Computed values

HfTa₂B₆ (space group P6₃/mmc, hexagonal) | r2SCAN meta-GGA | ρ 11.97 g/cc | energy above the convex hull of competing phases 36 meV/atom | E_coh 7.42 eV per atom | total density of states (TDOS) at EF 0.25 per eV per atom
MgMn₂Ni₄Sn (space group P4/mmm, tetragonal) | r2SCAN meta-GGA | ρ 7.63 g/cc | energy above the convex hull of competing phases 62 meV/atom | E_coh 3.97 eV per atom | total density of states (TDOS) at EF 0.59 per eV per atom
CoRuCl₆ (space group R3, rhombohedral) | r²SCAN+U+rVV10 | ρ 3.41 g/cc | energy above the convex hull of competing phases 5 meV/atom
half-Heusler LuPtSb (space group F-43m) | r2SCAN meta-GGA | ρ 11.93 g/cc | energy above the convex hull of competing phases -215 meV/atom | E_coh 5.50 eV per atom